Calculated properties

Within B3LYP-D4/C-PCM, the fourth transition state in the aqueous cleavage of the In-O bond of In(OH)2(H2O)-OZn(OH)(H2O)2 (a cluster model of an oxide of In, Ga, Zn or Sn, such as IGZO or ITO) by H2O2 (keeping its O-O bond) (3 further explicit waters, etchant at 1 mol/L, a path on which the metal first binds the new group; at this point: In-O breaks) is found to have an In-O bond distance (bond to the leaving group) of 3.187 Å and a magnitude of the unstable-mode frequency of 100 cm⁻¹.

the first transition state in the aqueous cleavage of the In-O bond of [In(OH)3-OSi(OH)3]⁻ (a cluster model of a silicate of In) by HF2⁻ (3 further explicit waters, etchant at 1 mol/L, a path on which the metal first binds the new group; at this point: In-F forms) was studied in B3LYP-D4/C-PCM (remark: continuum solvation is poor at so high a charge), where its In-O bond distance (bond to the leaving group) equals 2.069 Å, its magnitude of the unstable-mode frequency equals 97 cm⁻¹, its forming In–F bond distance equals 2.809 Å and its ∠(incoming group···central atom–leaving group) equals 84 °.